Computed values

Crystal, System, Functional, Remark, "C 1s BE shift referenced to C with 3 H and one C as bonded neighbours in diethyl zinc vapour, after addition of the adsorbate-free substrate's work function [eV]"
uncovered (0001) face of ruthenium, "C atom (in C2H5; bonded to 2 H and C, and to 3 Ru of the surface; one of 2 alike) of the adsorbed product of the step ZnEt* → Zn* + Et* (earlier: ZnEt2 dissociates at its bond to Et), areal coverage of 0.99 per square nanometer", RPBE ΔSCF on r2SCAN+rVV10 geometries, not checked against measurements; the product may have lower forms, -0.98